Calculations on the aqueous half-reaction [RuF2(OH)3(H2O)]⁻ + e⁻ ⇌ [RuF2(OH)3(H2O)]²⁻ with LC-ωPBE-D3(BJ)/SMD//B3LYP-D4 with no outer waters and a literature proton hydration energy (remark: the same calculation in ωB97M-V/SMD missed its lab check; the method's mean absolute error on like measurements is 0.44 V) yield a standard reduction potential vs SHE of -0.40 V.
With r2SCAN-D4/SMD//B3LYP-D4 with 12 explicit outer waters, we obtain for the aqueous half-reaction [Co(C2H3N3)(H2O)5]³⁺ + e⁻ ⇌ [Co(C2H3N3)(H2O)5]²⁺ (ligand, in any protonation state: 1,2,4-triazole) (remark: the method's mean absolute error on like measurements is 0.30 V) a standard reduction potential vs SHE of 0.88 V.
With PBE0-D3(BJ)/SMD//B3LYP-D4 with 12 explicit outer waters, we obtain for the aqueous half-reaction [MoCl4(H2O)2] + e⁻ ⇌ [MoCl4(H2O)2]⁻ (remark: the method's mean absolute error on like measurements is 0.19 V) a standard reduction potential vs SHE of 0.66 V.
Calculations on the aqueous half-reaction [VOF3(H2O)2] + H⁺ + e⁻ ⇌ [VF3(OH)(H2O)2] with r2SCAN-D4/SMD//B3LYP-D4 with no outer waters (remark: the same calculation in ωB97M-V/SMD missed its lab check; the method's mean absolute error on like measurements is 0.26 V) yield a standard reduction potential vs SHE of 0.29 V.
With ωB97M-V/SMD//B3LYP-D4 with 12 explicit outer waters, we obtain for the aqueous half-reaction [V(OH)(H2O)5]²⁺ + H⁺ + e⁻ ⇌ [V(H2O)6]²⁺ (remark: the method's mean absolute error on like measurements is 0.19 V) a standard reduction potential vs SHE of 0.03 V.
Calculations on the aqueous half-reaction [Fe(CN)3(H2O)3] + e⁻ ⇌ [Fe(CN)3(H2O)3]⁻ (ligand, in any protonation state: cyanide) with PBE0-D3(BJ)/SMD//B3LYP-D4 with no outer waters and a literature proton hydration energy (remark: the same calculation in ωB97M-V/SMD missed its lab check; the method's mean absolute error on like measurements is 0.38 V; a species may have a lower form) yield a standard reduction potential vs SHE of 0.72 V.
With PBE0-D3(BJ)/SMD//B3LYP-D4 with 12 explicit outer waters, we obtain for the half-cell reaction [TeO(OH)5]⁻ + 2 H⁺ + 2 e⁻ ⇌ [TeO2(OH)(H2O)]⁻ + 2 H2O (aqueous) (remark: the method's mean absolute error on like measurements is 0.19 V) a standard reduction potential vs SHE of 1.01 V.
Calculations on the aqueous half-reaction [Sn(C2O4)(OH)2(H2O)2] + 2 e⁻ ⇌ [Sn(C2O4)(OH)2]²⁻ + 2 H2O (ligand, in any protonation state: oxalate) with ωB97M-V/SMD//B3LYP-D4 with 12 explicit outer waters (remark: the method's mean absolute error on like measurements is 0.19 V) yield a standard reduction potential vs SHE of -0.25 V.
Calculations on the aqueous half-reaction [Co(NO3)(H2O)5]²⁺ + e⁻ ⇌ [Co(NO3)(H2O)5]⁺ (ligand, in any protonation state: nitrate) with ωB97M-V/SMD//B3LYP-D4 with no outer waters and a literature proton hydration energy (remark: this method missed its lab check; the method's mean absolute error on like measurements is 0.49 V) yield a standard reduction potential vs SHE of 2.69 V.
Calculations on the aqueous half-reaction [Au(OH)(H2O)3]²⁺ + 2 e⁻ ⇌ [Au(OH)(H2O)] + 2 H2O with ωB97M-V/SMD//B3LYP-D4 with 12 explicit outer waters (remark: the method's mean absolute error on like measurements is 0.19 V) yield a standard reduction potential vs SHE of 1.25 V.
Calculations on the aqueous half-reaction [MoO3F2(H2O)]²⁻ + e⁻ ⇌ [MoO2F2(OH)2]³⁻ with PBE0-D3(BJ)/SMD//B3LYP-D4 with 12 explicit outer waters (remark: the method's mean absolute error on like measurements is 0.19 V) yield a standard reduction potential vs SHE of -0.96 V.
With ωB97M-V/SMD//B3LYP-D4 with 12 explicit outer waters, we obtain for the aqueous half-reaction [MoOF4(OH)]²⁻ + H⁺ + e⁻ ⇌ [MoF4(OH)2]²⁻ (remark: the method's mean absolute error on like measurements is 0.19 V) a standard reduction potential vs SHE of -0.18 V.
Calculations on the aqueous half-reaction [Cu(CO3)(H2O)4] + e⁻ ⇌ [Cu(CO3)(H2O)]⁻ + 3 H2O (ligand, in any protonation state: carbonate) with r2SCAN-D4/SMD//B3LYP-D4 with 12 explicit outer waters (remark: the method's mean absolute error on like measurements is 0.30 V) yield a standard reduction potential vs SHE of -0.28 V.
Calculations on the aqueous half-reaction [SeO2(OH)2] + 2 e⁻ ⇌ [SeO3]²⁻ + H2O with r2SCAN-D4/SMD//B3LYP-D4 with 12 explicit outer waters (remark: the method's mean absolute error on like measurements is 0.30 V; a structure keeps a stray imaginary mode; a species often fell apart among outer waters) yield a standard reduction potential vs SHE of 0.70 V.
With ωB97M-V/SMD//B3LYP-D4 with 12 explicit outer waters, we obtain for the aqueous half-reaction [Co(CH2N5)(H2O)5]²⁺ + e⁻ ⇌ [Co(CH2N5)(H2O)5]⁺ (ligand, in any protonation state: 5-aminotetrazolate) (remark: the method's mean absolute error on like measurements is 0.19 V; a ligand is largely a radical, so the oxidation state is only formal) a standard reduction potential vs SHE of 1.58 V.
Calculations on the aqueous half-reaction [Co(H2O)6]³⁺ + e⁻ ⇌ [Co(H2O)6]²⁺ with ωB97M-V/SMD//B3LYP-D4 with 12 explicit outer waters (remark: the method's mean absolute error on like measurements is 0.19 V) yield a standard reduction potential vs SHE of 1.86 V.
Calculations on the aqueous half-reaction [SnCl2(OH)2(H2O)2] + 2 e⁻ ⇌ [SnCl2(OH)2]²⁻ + 2 H2O with LC-ωPBE-D3(BJ)/SMD//B3LYP-D4 with no outer waters and a literature proton hydration energy (remark: the same calculation in ωB97M-V/SMD missed its lab check; the method's mean absolute error on like measurements is 0.44 V) yield a standard reduction potential vs SHE of -0.30 V.
With ωB97M-V/SMD//B3LYP-D4 with no outer waters and a literature proton hydration energy, we obtain for the aqueous half-reaction [Fe(CH3N5)(OH)(H2O)4]²⁺ + e⁻ ⇌ [Fe(CH2N5)(H2O)5]⁺ (ligand, in any protonation state: 5-aminotetrazolate) (remark: this method missed its lab check; the method's mean absolute error on like measurements is 0.49 V) a standard reduction potential vs SHE of 1.17 V.
With LC-ωPBE-D3(BJ)/SMD//B3LYP-D4 with no outer waters, we obtain for the aqueous half-reaction [Sn(H2PO4)(OH)3(H2O)2] + 2 H⁺ + 2 e⁻ ⇌ [Sn(HPO4)(H2O)3] + 2 H2O (ligand, in any protonation state: phosphate) (remark: the same calculation in ωB97M-V/SMD missed its lab check; the method's mean absolute error on like measurements is 0.44 V) a standard reduction potential vs SHE of 0.26 V.
With ωB97M-V/SMD//B3LYP-D4 with no outer waters, we obtain for the aqueous half-reaction [RuO4] + H2O + H⁺ + e⁻ ⇌ [RuO3(OH)(H2O)] (remark: this method missed its lab check; the method's mean absolute error on like measurements is 0.49 V) a standard reduction potential vs SHE of 1.16 V.
With r2SCAN-D4/SMD//B3LYP-D4 with 12 explicit outer waters, we obtain for the half-reaction [RuF(OH)2(H2O)3]⁺(aq) + H⁺(aq) + e⁻ → [RuF(OH)(H2O)4]⁺(aq) (remark: the method's mean absolute error on like measurements is 0.30 V) a standard reduction potential vs SHE of 0.43 V.
Calculations on the aqueous half-reaction [Cu(H2O)6]²⁺ + e⁻ ⇌ [Cu(H2O)4]⁺ + 2 H2O with ωB97M-V/SMD//B3LYP-D4 with no outer waters and a literature proton hydration energy (remark: this method missed its lab check; the method's mean absolute error on like measurements is 0.49 V) yield a standard reduction potential vs SHE of 0.74 V.
Calculations on the aqueous half-reaction [MoO3(OH)]⁻ + H2O + H⁺ + e⁻ ⇌ [MoO(OH)4]⁻ with ωB97M-V/C-PCM//B3LYP-D4 with no outer waters (remark: the same calculation in ωB97M-V/SMD missed its lab check) yield a standard reduction potential vs SHE of 0.03 V.
Calculations on the half-reaction [Sn(OH)3(H2O)3]⁺(aq) + 2 e⁻ → [Sn(OH)3]⁻(aq) + 3 H2O with PBE0-D3(BJ)/SMD//B3LYP-D4 with no outer waters and a literature proton hydration energy (remark: the same calculation in ωB97M-V/SMD missed its lab check; the method's mean absolute error on like measurements is 0.38 V) yield a standard reduction potential vs SHE of 0.06 V.
Calculations on the aqueous half-reaction [Ge(OH)5]⁻ + 2 H⁺ + 2 e⁻ ⇌ [Ge(OH)3]⁻ + 2 H2O with ωB97M-V/SMD//B3LYP-D4 with no outer waters (remark: this method missed its lab check; the method's mean absolute error on like measurements is 0.49 V) yield a standard reduction potential vs SHE of -0.14 V.
With r2SCAN-D4/SMD//B3LYP-D4 with no outer waters and a literature proton hydration energy, we obtain for the aqueous half-reaction [Ti(OH)4(H2O)2] + e⁻ ⇌ [Ti(OH)4(H2O)]⁻ + H2O (remark: the same calculation in ωB97M-V/SMD missed its lab check; the method's mean absolute error on like measurements is 0.26 V) a standard reduction potential vs SHE of -1.62 V.
With ωB97M-V/SMD//B3LYP-D4 with no outer waters and a literature proton hydration energy, we obtain for the aqueous half-reaction [MoOF3(H2O)2] + e⁻ ⇌ [MoF3(OH)2(H2O)]⁻ (remark: this method missed its lab check; the method's mean absolute error on like measurements is 0.49 V) a standard reduction potential vs SHE of -0.28 V.
With r2SCAN-D4/SMD//B3LYP-D4 with no outer waters and a literature proton hydration energy, we obtain for the aqueous half-reaction [Sn(H2PO4)(OH)3(H2O)2] + 2 e⁻ ⇌ [Sn(HPO4)(OH)2]²⁻ + 3 H2O (ligand, in any protonation state: phosphate) (remark: the same calculation in ωB97M-V/SMD missed its lab check; the method's mean absolute error on like measurements is 0.26 V) a standard reduction potential vs SHE of -0.15 V.
With ωB97M-V/SMD//B3LYP-D4 with no outer waters and a literature proton hydration energy, we obtain for the aqueous half-reaction [Co(NH3)4(H2O)2]³⁺ + e⁻ ⇌ [Co(NH3)4(H2O)2]²⁺ (remark: this method missed its lab check; the method's mean absolute error on like measurements is 0.49 V) a standard reduction potential vs SHE of 1.31 V.
Calculations on the aqueous half-reaction [Cu(C2H4NO2)2(H2O)] + e⁻ ⇌ [Cu(C2H4NO2)2]⁻ + H2O (ligand, in any protonation state: glycinate) with LC-ωPBE-D3(BJ)/SMD//B3LYP-D4 with no outer waters and a literature proton hydration energy (remark: the same calculation in ωB97M-V/SMD missed its lab check; the method's mean absolute error on like measurements is 0.44 V) yield a standard reduction potential vs SHE of -0.28 V.
Calculations on the aqueous half-reaction [MoF2(OH)2(H2O)2] + e⁻ ⇌ [MoF2(OH)2(H2O)2]⁻ with ωB97M-V/SMD//B3LYP-D4 with 12 explicit outer waters (remark: the method's mean absolute error on like measurements is 0.19 V) yield a standard reduction potential vs SHE of -0.29 V.
With r2SCAN-D4/SMD//B3LYP-D4 with 12 explicit outer waters, we obtain for the aqueous half-reaction [WO2(OH)2(H2O)2] + H⁺ + e⁻ ⇌ [WO(OH)3(H2O)2] (remark: the method's mean absolute error on like measurements is 0.30 V) a standard reduction potential vs SHE of -0.75 V.